DFT results

HSE06 predicts that the (10-10) facet of trigonal NbWMn4 (P-3m1, no. 164) (12.2 Å film) has a calculated band gap of 0.00 eV.

PBEsol gives Ag substituting for Hf in HfPtSi (Pnma) (1 in 8) a ΔE_sub of 3.16 eV.

r2SCAN+D3(BJ) gives trigonal HfSnS2Te2 (P3m1, no. 156) a density of electronic states g(E) within roughly 0.4 eV on either side of the Fermi level of 0.180 states/eV per atom.

M08-SO gives orthorhombic Zn6Cd2SeTe7 (Pmm2, no. 25) a calculated band gap of 2.92 eV.

r2SCAN gives a Mn atom occupying a Ta lattice site in trigonal TaSi2 (tantalum disilicide) (P3_112, no. 151) (1 in 9) a density of electronic states g(E) within roughly 0.4 eV on either side of the Fermi level of 0.286 states/eV per atom.

PBEsol gives a Se atom occupying an O lattice site in cubic perovskite BaFeO3 (16.7% Se) a density of electronic states g(E) within roughly 0.4 eV on either side of the Fermi level of 0.301 states/eV per atom, a spin polarisation near the Fermi level of -22.02 %, a total spin moment per cell of 7.89 μ_B and a highest spin moment of any atom of 2.811 μ_B.

PBEsol gives the (100) facet of monoclinic FeNi4Al (C2/m, no. 12) (11.4 Å film) a nearest-neighbor distance averaged over all atoms of 2.426 Å, an extent of the slab's atomic coordinates along the surface normal of 9.967 Å and a min. internuclear distance of 2.380 Å.

r2SCAN gives a neutral H interstitial defect in orthorhombic Zn3Se2Te (C222, no. 21) (24-atom cell, from the pure elements) an E_f of 2.16 eV.